Simulation summary

The recoil ejection of Cu from the surface of clean Cu2O(111) surface (4.418 eV primary knock-on atom Cu, 1.23 Å deeper than the outermost atom, 1 Cu–O bond to the slab, directed along the normal toward vacuum, 1.24 nm² cell, 0 K, one simulation) was studied in r2SCAN molecular dynamics (remark: may be off, as the trajectory didn't conserve energy well), where its potential energy gain after 138.57 fs equals 3.50 eV, its potential energy gain after 174.57 fs equals 3.73 eV and its potential energy gain after 219.57 fs equals 3.70 eV. near-interfacial V_O in an amorphous ZrO2/SiO2 bilayer, both layers amorphous (interface 2, depth 0.3 Å into a-SiO2, CN(Si) = 1, CN(Zr) = 2, Fermi energy at the a-ZrO2 VBM, molecular O2 as reference) was studied in hybrid DFT (HSE06) (remark: one site in one model; not checked against measurements), where its formation energy, charge state +1 equals 2.60 eV and its formation energy, charge state 0 equals 5.72 eV. Within DD-r2SCAN, the Ni_La defect in A-La2O3 (net magnetization 6 μB (q = +3), 5 μB (q = +2)) (remark: the same atoms are lower as another defect; the spin is unsure; such values missed their lab check) is found to have a vertical emission energy for radiative electron capture at charge state +3 of 3.89 eV. A C atom (bonded to 2 H, N and C; one of 2 alike) of intact adsorbed SiH3(NEt2) on O(2×2)/Ru(0001) surface with hcp-site O at 1/4 ML coverage (surface concentration Γ = 0.99 nm⁻²) was studied in RPBE ΔSCF on r2SCAN+rVV10 geometries (remark: not checked against measurements; at best metastable, as a reacted form is lower; the hole is probably overscreened in this small cell), where its core-level C 1s binding-energy shift (relative to C bonded to 2 H, N and C in gaseous SiH3(NEt2), after adding the adsorbate-free surface's work function) equals -0.58 eV. Within hybrid DFT (HSE06), an O_i-Hf_Zr pair in baddeleyite (O2Zr) (charge +1, spin 1/2, about C1 symmetry, nucleus: Zr with 7 O at 2.07 to 2.27 Å, 3.23 Å from the atom with the most spin) (remark: this charge is never the stable one; the isotropic part is numerically unsure by about 3 MHz; the isotropic part lacks core polarization) is found to have a ⁹¹Zr Fermi contact term A_iso of 3.12 MHz. An O atom (bonded to 1 In, 1 Ga and 2 Zn at 1.89 to 2.14 Å) in amorphous In-Ga-Zn oxide (In:Ga:Zn = 1:1:4) (defect-free, quenched sample 5) was studied in DFT (r2SCAN) (remark: such values missed their lab check; a learned potential made the glass), where its C_Q (e²qQ/h) of ¹⁷O equals 3.77 MHz and its electric-field-gradient (EFG) asymmetry η equals 0.25. Within PBE0-D3(BJ)/SMD//B3LYP-D4, the reaction of H3O⁺(aq) with the SiO2 model cluster Si(OH)3-OSi(OSiH3)3 that hydrolyzes the Si–O bond (1 M etchant, 3 more waters treated explicitly, associative channel) (remark: this method missed its lab check; probably too high, as the hydronium must stay beside the bond) is found to have a G(reactant complex) − G(separated reactants) at 25 °C of 23.7 kJ mol⁻¹, a Gibbs free energy of the first transition state (Si-O bond formation and H transfer) relative to the separated reactants at 25 °C of 88.3 kJ mol⁻¹, a ΔGIM relative to the sum of the isolated reactants (adduct intermediate, T = 25 °C) of 86.8 kJ mol⁻¹, a G_rel of transition state 2 (H transfer and Si–O bond rupture, 25 °C, zero at the isolated reactants) of 87.8 kJ mol⁻¹ and a Gibbs free energy change from the separated reactants to the product complex at 25 °C of 47.7 kJ mol⁻¹. CH2CHC* dissociation to CHCHC* + H* on the (110) face of Al-terminated D0₂₃ (ZrAl3-type) ZrAl3 was studied in optB88-vdW//rev-vdW-DF2 (remark: the same calculation in rev-vdW-DF2 missed its lab check), where its activation barrier relative to the adsorbed reactant equals 1.34 eV. Within ωB97X-D3(BJ), the transition state of the gas-phase ligand exchange MoH2(EtCp)2 + AlH3 → MoH3(EtCp) + AlH2(EtCp) (singlet path, step 2 of 2) is found to have a Mo–C distance (bond broken in the reaction) of 2.24 angstrom, a Mayer bond order of the Mo–C bond broken in the reaction of 2.38, an Al–H distance (bond broken in the reaction) of 1.91 angstrom, a Mayer bond order of the Al–H bond broken in the reaction of 0.25, a d(Mo–H) for the bond formed by the reaction of 1.69 angstrom and a Mayer bond order (MBO) of the Mo–H bond created during the reaction of 0.65. Within HSE06 on r2SCAN geometries, an O atom (bonded to 3 In and 1 Zn; 1.93 Å from the defect) at interstitial H (charge -1; as a hydroxyl; nearest metals In at 2.5 Å, In at 2.6 Å, Zn at 2.6 Å, Zn at 2.7 Å and Zn at 2.7 Å) in amorphous mixed oxide of indium, gallium and zinc in the atomic proportions 3:1:2 (remark: such values missed their lab check; a learned potential made the glass; metals trap two of the electrons, and in HSE06 such forms are almost never as stable as charge +1; includes a lasting rearrangement of the glass) is found to have a C_Q (e²qQ/h) of ¹⁷O of -2.32 MHz. Within ωB97M-V//ωB97X-D3(BJ), the gas-phase dissociation Mo(vtms)(CO)5⁻ (in loosely held pieces) → Mo(vtms)(CO)4⁻ + CO (vtms: vinyltrimethylsilane) (remark: not checked against measurements) is found to have a 0 K dissociation energy of 0.51 eV. A Cl atom (bonded to Al; one of 3 alike) of intact adsorbed AlCl3 on bare α-quartz SiO2(0001), closed by siloxane bridges (coverage 0.70 per nm²) was studied in PBEsol ΔSCF on r2SCAN+rVV10 geometries (remark: not checked against measurements), where its EB(Cl 2p3/2) − EB(Cl 2p3/2, Cl bonded to Al in AlCl3 gas) equals -1.93 eV. Within DFT (r2SCAN), the Se_C defect in diamond (C) (N↑ − N↓ equivalent to 0 μB at q = 0 and 1 μB at q = -1, higher-lying local minimum at q = 0) (remark: one charge would lose its carrier to a band) is found to have an offset ΔQ of the potential energy curve minima for charge states 0 and -1 of 2.44 amu^½ Å and a ΔR_max between charge states 0 and -1 of 0.23 angstrom. The recoil ejection of Cl from the surface of initially adsorbate-free Al(100) slab with Cl added at an areal density of 0.8 nm⁻² (outermost Cl atom with 2 Cl-Al bonds to the surface, recoil along the outward surface normal, 1.27 nm² cell, 0 K) was studied in DFT (r2SCAN) (remark: this method missed its lab check on differences between elements' cohesive energies), where its vertical dissociation energy for removing a neutral chlorine atom at fixed geometry equals 3.43 eV. Within DFT (r2SCAN), an In atom (bonded to 5 O; 3.45 Å from the defect) at an O vacancy (charge +2; the missing O was bonded to 3 In and 1 Zn; nearest metals Zn at 1.3 Å, In at 2.3 Å, In at 2.4 Å, In at 2.9 Å and Zn at 3.2 Å) in amorphous In-Zn-O with In:Zn = 5:1 (remark: not checked against measurements; a learned potential made the glass; includes a lasting rearrangement of the glass; without the cell's charged background, about 0.2 eV higher per unit of positive charge; with the core hole its sign may differ) is found to have an In 1s XPS binding energy shift (initial-state approximation) referenced to the mean of all In sites in the defect-free film of 0.45 eV and an initial-state contribution to the In 1s binding energy shift, referenced to the same atom with no defect present of -0.07 eV. Within HSE06 on r2SCAN geometries, an In atom (with a share of the trapped electrons; neighbours O at 2.15, 2.25, 2.37 and 2.55 Å; nearest metal In at 3.16 Å; 2.63 Å from the defect) at interstitial H (charge -1; as a hydroxyl; nearest metals In at 2.6 Å, Ga at 2.6 Å, In at 2.6 Å, In at 2.6 Å and Ga at 2.9 Å) in amorphous mixed oxide of indium, gallium and zinc in the atomic proportions 3:2:1 (remark: such values missed their lab check, which had only other elements; a learned potential made the glass; it may ionize in a larger cell; metals trap two of the electrons, and in HSE06 such forms are almost never as stable as charge +1) is found to have a C_Q(¹¹⁵In) of 342 MHz and an electric-field-gradient (EFG) asymmetry η of 0.26. Within optB88-vdW//rev-vdW-DF2, Mo(C6H6)2* → Mo(C6H6)* + C6H6* on NH/Mo(110) (NH precoverage = 9.1 nm⁻²) (cell cross-section 1.75 nm^2) (remark: the same calculation in rev-vdW-DF2 missed its lab check on clean surfaces' barriers; the layer has a lower arrangement that the search missed; the barrier may be too high, as the path starts above the reactants' lowest state; the saddle has no imaginary mode on a rigid slab; the clean surface's value is doubtful; DFT didn't follow the whole path; it binds differently on the clean surface) is found to have a ΔEa,app (covered − clean), with gas-phase reference states of 1.76 eV. An I atom (bonded to 3 Co of the surface; one of 4 alike) of reacted SiI4 (split into Si (on Co) and 4 × I (on Co)) on pristine cobalt (0001) substrate (surface concentration Γ = 1.19 nm⁻²) was studied in PBEsol ΔSCF on r2SCAN+rVV10 geometries (remark: not checked against measurements; other products may be lower), where its BE(I 3d5/2) + Φ(adsorbate-free surface) − BE(I 3d5/2, I bonded to Si in SiI4 gas) equals -1.88 eV. Within harmonic transition-state theory on r2SCAN+rVV10//rev-vdW-DF2, the reaction Rh(cyclo[CCHCHCHCH])* → Rh* + cyclo[CCHCHCHCH]* on Si-terminated MnP-type RhSi(011) (axes b < a < c) precovered with 15.2 Si per nm² (cell cross-section 1.58 nm^2) (remark: the same calculation in rev-vdW-DF2 missed its lab check on clean surfaces' barriers; the surface itself rearranges; an adsorbed state may be short-lived; the saddle has no imaginary mode on a rigid slab) is found to have a log10(k1/s⁻¹), forward step, T = 200 °C of -3.6, a log10(k1/s⁻¹), forward step, T = 300 °C of -0.7 and a log10(k1/s⁻¹), forward step, T = 400 °C of 1.4. a short-circuited metal-ferroelectric-metal capacitor with (001)-oriented Pca21 Hf0.5Zr0.5O2 and RuAl(110) electrodes (8 cation planes thick, ordered alloy, CsCl-type RuAl strained to fit the film, abrupt single-domain model, polarization counted from cubic fluorite, with 1/2 N added for each outermost cation at its top interface, polarized toward the top interface, at the interface that the polarization points toward) was studied in r2SCAN+rVV10 (remark: not checked against measurements), where its Hf(film)–Al(electrode) contacts per unit interface area equals 5.0 per nm², its closest Hf(film)···Al(electrode) contact equals 2.82 angstrom, its average Hf(film)–Al(electrode) contact distance equals 3.09 angstrom, its Hf(film)–Ru(electrode) contacts per unit interface area equals 5.0 per nm², its closest Hf(film)···Ru(electrode) contact equals 2.83 angstrom and its average Hf(film)–Ru(electrode) contact distance equals 3.11 angstrom. Within DD-r2SCAN, the Si_Hf defect in zircon-type HfO4Si (net magnetization 2 μB (q = +2), 1 μB (q = +1)) (remark: the same atoms are lower as another defect; such values missed their lab check) is found to have a Franck–Condon shift dFC in charge state +2, from the geometry of charge state +1 of 1.11 eV, a Huang–Rhys S of the final charge state +2 after a vertical transition at the geometry of charge state +1 of 28, a ħΩ (charge +2, +2/+1 configuration coordinate) of 32 meV, a Franck–Condon shift dFC in charge state +1, from the geometry of charge state +2 of 1.43 eV, a Huang–Rhys S of the final charge state +1 after a vertical transition at the geometry of charge state +2 of 34 and a ħΩ (charge +1, +2/+1 configuration coordinate) of 37 meV. Within DFT (r2SCAN), one F atom captured by the Ti monovacancy in RuTi (Pm-3m) (F coordinated by 1 Ru and 4 Ti, one Ru atom displaced from its own site onto the Ti sublattice) is found to have a F Bader charge of -0.83 e and a QTAIM atomic basin volume of F of 9.2 Å^3. decomposition of surface-bound Ru(PF3) to Ru* and PF3* on Al/Ru-terminated RuAl (110) was studied in optB88-vdW//rev-vdW-DF2 (remark: the same calculation in rev-vdW-DF2 missed its lab check), where its activation barrier relative to the adsorbed reactant equals 0.29 eV. Within r2SCAN-D4/SMD//B3LYP-D4, the aqueous cleavage of the Ta-O bond of TaO(OH)2-OTaO(OH)2 (a cluster model of Ta2O5) by HF (no further explicit waters, etchant at 1 mol/L, a path on which the metal first binds the new group) (remark: this method missed its lab check; the metal has fewer neighbors than in many solids, so may react far more easily than its film; the metal may hold too few waters; ωB97M-V's barriers on metals are below measured ones; forms with a further bridge, which can be much lower, were left out) is found to have a Gibbs free energy barrier at 25 °C (largest rise from the reactants or any preceding minimum) of 67.4 kJ mol⁻¹ and a base-10 logarithm of the per-bond Eyring rate in s⁻¹ at 25 °C and an etchant concentration of 1 mol L⁻¹ of 1.0.